First-principles data

We ran MGGAC on Ag3NbSeTe3 (space group R3m) and found that its electron effective mass is 1.15 m0.
When CoGa2Ni (space group P4/mmm) (P4/mmm-type order, 33% pairs of dissimilar atoms) is calculated with MACE-MPA-0 (machine-learned potential) (remark: doubtful: it relaxed to a cell whose proportions differ from the given one's by over 8%), the relative energy taking the P4/mmm atomic ordering with 11% unlike-species pairs as zero is 2.161 meV atom⁻¹.
We ran DFT (PBEsol) on Ag5Cu3 (space group I4mm) and found that its incompressibility is 133 GPa.
When Al2Ir2NiRh (space group P4mm) (P = 5 GPa) is calculated with DFT (PBEsol), the N(E) within ~0.4 eV of EF is 0.854 states/eV per atom.